Computed values

formula	symmetry	system	functional	remark	result
Au5Cu3	I4mm	-	HSE03	-	calculated energy gap 0.00 eV
ZrSPo	Pnma	-	vdW-DF2	-	volume 31.9 A^3/atom
ScAgHfS4	Imma	-2% uniaxial strain along [010]	PET-OMAD-S (machine-learned potential)	-	volume 21.0 A^3/atom
Al3In3P2N3Sb	Pmm2	+1% biaxial strain in the (100) plane, other dimensions held	DFT-PBEsol	-	average DOS within approximately ±0.4 eV of the Fermi level 0.262 states/eV per atom; total energy per atom referenced to zero strain 2.123 meV/atom; mean in-plane normal stress in the tension-positive convention 2.032 GPa
Cr3Ge	P63/mmc	-	DFT (LDA)	-	average DOS within approximately ±0.2 eV of the Fermi level 0.921 states/eV per atom
MgAl2O4	Cmce	-	DFT-r2SCAN	-	calculated minimum direct band gap 4.382 eV
TiAl7	Fm-3m	-1% biaxial strain in the (001) plane	DFT-PBEsol	-	volume 15.8 A^3/atom
Al4AsP3S8Se8	C2	-	DFT-HSE06	doubtful: it includes the strain energy of another functional's geometry	ΔEf -0.53 eV/atom
InAl4P4Sb	Imm2	on the lattice of InAl4P4As	SevenNet-l3i5 (machine-learned potential)	-	modulus of rigidity (Hill average) 31.32 GPa; VRH-averaged elastic modulus E 83.17 GPa; VRH Poisson's ratio 0.328; longitudinal sound speed in the polycrystalline material 5.931 km/s; S-wave velocity of the polycrystalline material 3.001 km/s; θD^el 355.5 K
C5H5NO3S	P21/c	at 2 GPa	HSE06+D3(BJ)	-	electron band mass 1.77 m_0
Pb3Hg2Sn3S8	Cm	-	PET-OMAD-S (machine-learned potential)	-	ΔEf -0.40 eV/atom
Si20H46N2O2Zn2	P-1	-	DFT (LDA)	-	calculated energy gap 3.04 eV